crystal & theory & remark & formation energy of the W vacancy [eV] & formation energy of the W self-interstitial [eV] \\
\hline
W self-diffusion along the Σ5 (001) twist grain boundary in bcc W & RPBE & the same calculation in r2SCAN missed its lab check & 1.75 & 1.74 \\